DFT results

At the AM05 level, a neutral vacancy on the Au sublattice (V_Au) (next to 1 Ag, 5 Au, 3 In and 1 Sb) in Au₆AgIn₂Sb (space group Cm, No. 8) (30-atom supercell) shows a density of states within about 0.4 eV of the Fermi level of 0.320 states/eV per atom. At the GGA-PBEsol level, a (100) surface slab of ZnIn₈ (thickness ≈ 10 Å, indexed as {110} in the underlying cubic cell) shows a density of states within about 0.2 eV of the Fermi level of 0.474 states/eV per atom. At the r²SCAN level, Co-site Mn (Mn_Co) in CoNi₃Cu₄ (space group P-4m2, No. 115) (site fraction 1/4) shows a substitution energy of -0.85 eV. At the rVV10 level, a neutral vacancy on the W sublattice (V_W) (site 2 of 3) in ordered W₀.₇₅Mo₀.₂₅Se₀.₂₅Te₁.₇₅ (space group P3m1, No. 156) (36-atom supercell) (remark: doubtful) shows a net spin moment of the cell of 0.304 μB and a largest spin moment on one atom of 0.098 μB. According to HSE, HfTiSi (space group Pnma, No. 62) has a density of states within about 0.4 eV of the Fermi level of 0.594 states/eV per atom. According to HSEsol, the (10-11) surface of AlB2-type MgB2 (space group P6/mmm) (10.6 Å film) has a density of states within about 0.2 eV of the Fermi level of 0.188 states/eV per atom. According to r²SCAN, Mg₂TiAu₃(110) (space group P4/mmm, No. 123) (8.9 Å slab) has a work function of 4.04 eV. At the GGA-PBEsol level, BaBi₃(311) (space group Pm-3m, No. 221) (4.6 Å slab) shows a surface energy of 0.46 J/m2.